Calculated properties

Calculations on Zn2SiO4 (zinc silicate) [#121] with r²SCAN yield an average LO phonon energy of 66 meV.
With r²SCAN, we obtain for Ga5P3Se3 [#25] an average LO phonon energy of 31 meV.
With r²SCAN, we obtain for monoclinic indium vanadate [#12] an average LO phonon energy of 61 meV.
With r²SCAN, we obtain for AgCuCdSiSe4 [#82] an average LO phonon energy of 23 meV.
With r²SCAN, we obtain for SrCaZnP2 [Cmc21] an average LO phonon energy of 34 meV.
Calculations on SrYAgTeSe2 [#63] with r2SCAN+rVV10 and r2SCAN yield an average LO phonon energy of 21 meV.
With r²SCAN, we obtain for Al2SiSe [#122] an average LO phonon energy of 41 meV.
Calculations on PbB4O7 (lead tetraborate) [#31] with r²SCAN yield an average LO phonon energy of 59 meV.
Calculations on MgHfWO6 [#102] with r²SCAN yield an average LO phonon energy of 83 meV.
With r2SCAN+rVV10 and r2SCAN, we obtain for Rb2Te2 [#189] an average LO phonon energy of 12 meV.
With r2SCAN+rVV10 and r2SCAN, we obtain for Sr4SbNTe [Cmcm] an average LO phonon energy of 28 meV.
Calculations on Ba2TiS4 [#62] with r2SCAN+rVV10 and r2SCAN yield an average LO phonon energy of 22 meV.
Calculations on AlH3 (aluminum hydride) [#63] with r²SCAN yield an average LO phonon energy of 136 meV.
Calculations on Ba3Sr3As4P2 [#189] with r2SCAN+rVV10 and r2SCAN yield an average LO phonon energy of 23 meV.
Calculations on Ba4GaTaO8 [Cmmm] with r²SCAN yield an average LO phonon energy of 62 meV.
Calculations on BaSnSeS [P63mc] with r2SCAN+rVV10 and r2SCAN yield an average LO phonon energy of 19 meV.
Calculations on K2Se2 (potassium diselenide) [#189] with r2SCAN+rVV10 and r2SCAN yield an average LO phonon energy of 19 meV.
Calculations on SbBO4 [I41/amd] with r²SCAN yield an average LO phonon energy of 90 meV.
Calculations on tetradymite-type Bi2Te2Se [#166] with r2SCAN+rVV10 and r2SCAN yield an average LO phonon energy of 16 meV.
Calculations on Sr4Bi2O [#107] with r2SCAN+rVV10 and r2SCAN yield an average LO phonon energy of 20 meV.
Calculations on LaTa7O19 (lanthanum heptatantalate) [#188] with r²SCAN yield an average LO phonon energy of 80 meV.
With r²SCAN, we obtain for Cu2ZnSiTe2S2 [Fmm2] an average LO phonon energy of 28 meV.
Calculations on Y2ZnSe4 [#227] with r2SCAN+rVV10 and r2SCAN yield an average LO phonon energy of 28 meV.
With r²SCAN, we obtain for CaP6N12H4 [#64] an average LO phonon energy of 86 meV.
With r2SCAN+rVV10 and r2SCAN, we obtain for Sr3PN [Pm-3m] an average LO phonon energy of 35 meV.
Calculations on Ba2Zn2O2TeSe [#156] with r²SCAN yield an average LO phonon energy of 32 meV.
With r2SCAN+rVV10 and r2SCAN, we obtain for Ga2AlSb3 [#119] an average LO phonon energy of 31 meV.
With r2SCAN+rVV10 and r2SCAN, we obtain for Bi2MgTe4 [#166] an average LO phonon energy of 17 meV.
Calculations on CaB2C6 [#42] with r²SCAN yield an average LO phonon energy of 40 meV.
Calculations on Y5AgSe8 [F-43m] with r2SCAN+rVV10 and r2SCAN yield an average LO phonon energy of 27 meV.
With r2SCAN+rVV10 and r2SCAN, we obtain for Au3NbTe2Se2 [#35] an average LO phonon energy of 14 meV.
With r²SCAN, we obtain for AgAsO4 [C2/c] an average LO phonon energy of 66 meV.